DFT results

HSE06 run on diamond cubic Si (Fd-3m), C on Si's site next to In on Si's site, net spin 1 μB at charge 0 and 0 μB at charge -1 (remark: depends on the cell's size; from an extrapolated curve; such barriers missed their lab check, and real ones can be far lower) finished: classical capture barrier from the configuration-coordinate curves (electron capture at charge 0) = 1.62 eV, classical capture barrier from the configuration-coordinate curves (hole capture at charge -1) = 0.05 eV
r²SCAN run on polar orthorhombic HfO₂ (Pca2₁), point defect N_O, O site with 4 Hf ligands, mean bond length 2.18 Å, net spin moment 0 μB when the charge is +7 and 1 μB when it is +6 (remark: it has rearranged away from the named sites; one charge is never the lowest (negative U); an unsure charge correction; one vibration describes it poorly; a lower structure may be missing; from an extrapolated curve; such barriers missed their lab check, and real ones can be far lower) finished: classical capture barrier from the configuration-coordinate curves (electron capture at charge +7) = 0.00 eV
r²SCAN run on rutile SnO₂, point defect S_O, overall spin moment 1 μB when the defect charge is +5, 0 μB when it is +4 (remark: one charge is never the lowest (negative U); the same atoms are lower as another defect; it has rearranged away from the named sites; an unsure charge correction; one charge would lose its carrier to a band; such barriers missed their lab check, and real ones can be far lower) finished: classical capture barrier from the configuration-coordinate curves (hole capture at charge +4) = 0.46 eV
HSE06 run on bixbyite In₂O₃, point defect Re_In, In site with 6 O ligands, mean bond length 2.19 Å, net spin moment 0 μB when the charge is +4 and 1 μB when it is +3 (remark: from an extrapolated curve; such barriers missed their lab check, and real ones can be far lower) finished: classical capture barrier from the configuration-coordinate curves (electron capture at charge +4) = 0.39 eV
DD-r2SCAN run on gallium nitride GaN, (V_Ga–Fe_Ga) defect complex, overall spin moment 5 μB when the defect charge is -1, 6 μB when it is -2 (remark: may be a broken-symmetry spin state; the spin is unsure; the carrier's state changes on the way, so the curve is extrapolated; from an extrapolated curve; such barriers missed their lab check, and real ones can be far lower) finished: classical capture barrier from the configuration-coordinate curves (electron capture at charge -1) = 0.62 eV
DD-r2SCAN run on α-Al2O3 (R-3c), Ni on Al's site, net spin 2 μB at charge -1 and 1 μB at charge -2 (remark: such barriers missed their lab check, and real ones can be far lower) finished: classical capture barrier from the configuration-coordinate curves (electron capture at charge -1) = 0.00 eV, Marcus capture barrier (electron capture at charge -1) = 0.00 eV
r²SCAN run on 4H-SiC (P6₃mc), (Sc_Si–Sc_Si) defect complex, Si(k) and Si(k) sites, total magnetization 0 μ_B (q = 0) and 1 μ_B (q = -1), metastable structure at q = -1 (remark: the spin is unsure; may be a broken-symmetry spin state; the carrier moves to other atoms on the way, and a lower barrier may exist; such barriers missed their lab check, and real ones can be far lower) finished: classical capture barrier from the configuration-coordinate curves (hole capture at charge -1) = 0.01 eV, Marcus capture barrier (hole capture at charge -1) = 0.00 eV